DFT results

## MoO₂F* dissociation to MoO₂* + F* on Si/Mo(110) with 16.9 Si atoms/nm², 1.12 nm² cell
RPBE//rev-vdW-DF2 results
remark: this method puts whole depositions too far uphill; the surface itself rearranges; the layer rearranges into a higher form than its reference, and a lower one may exist; an adsorbed state may be short-lived
reaction energy (each species adsorbed separately): -0.98 eV

## gas-phase dissociation Mn(MeCp)(CO)⁻ → Mn(CO)⁻ + MeCp
ωB97M-V//ωB97X-D3(BJ) results
remark: not checked against measurements; spin-contaminated
dissociation energy at 0 K: 3.08 eV

## gas-phase dissociative ionization e⁻ + HfCl(OMe)3 → HfCl(OMe)2 + OCH3⁺ (rearranged) + 2 e⁻
B2GP-PLYP-D3(BJ)//ωB97X-D3(BJ) results
remark: not checked against measurements
thermochemical threshold energy at 0 K: 12.41 eV

## N on O's site with added H near the interface of amorphous SiO2 on amorphous InGaZnO4 (model 2), 1.5 Å into the amorphous InGaZnO4 from interface 1
r2SCAN meta-GGA results
remark: one site in one model; an unsure charge correction; the passivant doesn't stay bonded at the defect; a nearby site is lower; a lower state of another sort isn't counted; includes a wider rearrangement of the stack; its depth differs with its charge; not checked against measurements
binding energy (positive if bound) relative to interstitial H 5.0 Å into the amorphous InGaZnO4 (Fermi level at the VBM of amorphous InGaZnO4): 1.08 eV

## hydroxylated α-Al2O3(0001), with 15.3 bridging OH per nm², surface O atom (bonded to H and Al, and to Mo of the adsorbate; donating an H bond to O; 0.5 Å above the adsorbate-free surface's top heavy atom) beside intact adsorbed MoF6, coverage 0.73 per nm²
r²SCAN+rVV10 results
remark: a bond of the surface opens
bond length O-H: 1.05 Å
bond length O-Al: 2.03 Å
bond length O-Mo (to the adsorbate): 1.95 Å
hydrogen-bond length from H to its acceptor (donated to O): 1.53 Å

## gas-phase reaction TaEtF4 → TaHF4 + C2H4
ωB97M-V//PBE0-D3(BJ) results
remark: not checked against measurements
activation enthalpy at 298 K (one step): 140.4 kJ/mol
Gibbs energy of activation at 298 K and 1 bar (one step): 146 kJ/mol
Gibbs energy of activation at 500 K and 1 bar (one step): 149 kJ/mol
Gibbs energy of activation at 700 K and 1 bar (one step): 152 kJ/mol

## cubic ZnTe
DFT (PBEsol) results
on-site force constant of Zn (in any direction): 5.5 eV/Å²

## (320) MoSi₂ surface, C11b structure, unreconstructed, vicinal to (110)
DFT (PBEsol) results
remark: not checked against measurements
surface energy: 2.62 J/m2

## β-Ga2O3 [C2/m], interstitial C, charge +3, spin 1/2, about Cs symmetry, nucleus: Ga with 6 O at 1.92 to 2.10 Å, 4.59 Å from the atom with the most spin
r²SCAN on HSE06 geometries results
remark: this charge is never the stable one; the isotropic part lacks core polarization; in a test radical the isotropic part was over 25% off the all-electron value
isotropic ⁶⁹Ga hyperfine coupling a: 26.7 MHz
axial ⁶⁹Ga hyperfine coupling b (A∥ = a + 2b): 1.04 MHz

## Al(CH3CH(CH2)CH3)2(acac) adsorbed on Al/Ni-terminated NiAl(110), acac: acetylacetonate
rev-vdW-DF2 results
zero-point energy change on adsorption: -0.02 eV
net Bader charge on the adsorbate: -1.41 e
work function change on adsorption (one adsorbate per 1.64 nm²): -0.39 eV
highest harmonic wavenumber of the adsorbate: 3021 cm-1

## CH₂CH* → C₂H₂* + H* on Al/Ir-terminated IrAl(110)
harmonic transition-state theory on RPBE//rev-vdW-DF2 results
log10 of the forward rate constant in s⁻¹ (200 °C): 8.0
log10 of the forward rate constant in s⁻¹ (300 °C): 8.9
log10 of the forward rate constant in s⁻¹ (400 °C): 9.5
log10 of the backward rate constant in s⁻¹ (300 °C, per site at unit coverages): 3.5

## gas-phase dissociative electron attachment e⁻ + Hf(CH2tBu)Cl3 → HfCl3 + CH2tBu⁻
PBE0-D3(BJ)//ωB97X-D3(BJ) results
remark: not checked against measurements
thermochemical threshold energy at 0 K: 3.23 eV

## amorphous phase of In-Ga-Zn-O with 5:1:6 cation stoichiometry, Zn atom (bonded to 5 O; 2.81 Å from the defect) at an O vacancy holding one H (charge -1; as H on metal; the missing O was bonded to 1 In and 3 Zn; nearest metals Zn at 1.6 Å, Zn at 1.8 Å, In at 2.0 Å, Zn at 2.2 Å and Zn at 3.1 Å)
r2SCAN meta-GGA results
remark: not checked against measurements; a learned potential made the glass; it may ionize in a larger cell; metals trap two of the electrons, and in HSE06 such forms are almost never as stable as charge +1; without the cell's charged background, about 0.2 eV higher per unit of positive charge; with the core hole its sign may differ
initial-state Zn 1s binding-energy shift (relative to its element's mean in the defect-free film): -0.25 eV
initial-state Zn 1s binding-energy shift (relative to the same atom without the defect): 0.06 eV

## fluorite PtAl2(110) roughened by a half-monolayer strip of its own atoms between two straight steps, steps about 11.8 Å apart, 99 Å² surface cell
r2SCAN meta-GGA results
remark: not checked against measurements
fraction of reflected electrons that keep their in-plane wavevector: 0.42
fraction of electrons reflected into another band: 0.37

## a-In-Ga-O (cation ratio In:Ga = 3:1), O atom (bonded to 4 In; 3.64 Å from the defect) at an O vacancy (charge +2; the missing O was bonded to 4 In and 1 Ga; nearest metals Ga at 2.2 Å, In at 2.2 Å, In at 2.4 Å, In at 2.5 Å and In at 2.6 Å)
HSE06 on r²SCAN geometries results
remark: such values missed their lab check; a learned potential made the glass; includes a lasting rearrangement of the glass
quadrupole coupling C_Q of ¹⁷O: 3.01 MHz

## Si at the coincidence interface of Cu(111) with O-terminated α-quartz SiO2(0001), one solute atom per 0.66 nm², matched at 4:1 surface cells, rotated by 0°, SiO2 strained by 2.8% and 2.8%
r2SCAN meta-GGA results
remark: this method missed its lab check; an idealized interface, with no sites tried inside the SiO2; the conductor would break within itself first; the bare oxygen-rich face may have a lower form
Rice-Wang change in the work of separation per solute atom (negative if embrittling) (solute on the Cu fracture surface): 1.21 eV
change in the work of separation per area (solute on the Cu fracture surface): 0.29 J/m²